| Crystal | Symmetry | System | Functional | Remark | Result |
|---|---|---|---|---|---|
| tetragonal ordered Hg0.2Zn0.8Te | I-4m2 | at a pressure of 6 GPa | GGA-PBEsol | - | calculated bandgap energy 1.08 eV |
| HfZrPtSe6 | P3m1 | -1% biaxial strain in the (0001) plane | sX-LDA | - | E_strain 2.549 meV/atom; half-trace of the in-plane stress tensor (compression negative) -1.757 GPa |
| KLi4NBr2 | R-3m | - | GGA-PBEsol | doubtful | average electronic part of the relative permittivity 3.944; n_∞ (orientational average) 1.986 |
| trigonal ordered Sn0.125Si0.375Ge0.5 | P3m1 | - | BEEF-vdW | - | formation energy 0.10 eV atom⁻¹ |
| monoclinic ordered ZnS0.6Te0.4 | C2 | - | Stillinger-Weber (force field) | - | cell volume per atom 23.3 Å3/atom |
| HgTe | F-43m | +0.5% biaxial strain in the (110) plane | GGA-PBEsol | - | E_strain 0.321 meV/atom; half-trace of the in-plane stress tensor (compression negative) 0.313 GPa |
| monoclinic BeSTe3Zn3 | Cm | - | vdW-DF3-opt2 | - | calculated minimum vertical band gap 1.492 eV |
| monoclinic FO2Sb | Cc | - | LDA | without LO-TO splitting | top zone-centre optical mode 784 cm⁻¹ |
| trigonal SrCl2 (strontium chloride) | P-3m1 | - | rev-vdW-DF2 | - | lowest zone-centre optic mode frequency (negative when imaginary) 159.9 cm⁻¹ |
| tetragonal AsLaMgO | P4/nmm | - | GGA-PBEsol | without LO-TO splitting | top zone-centre optical mode 414 cm⁻¹ |
| Mn5NiSn2N2 | I4/mmm | - | GGA-PBEsol | doubtful | formation energy -0.25 eV atom⁻¹ |
| orthorhombic CsCu2Na4RbS4 | Cmmm | - | r²SCAN | - | formation energy -1.08 eV atom⁻¹ |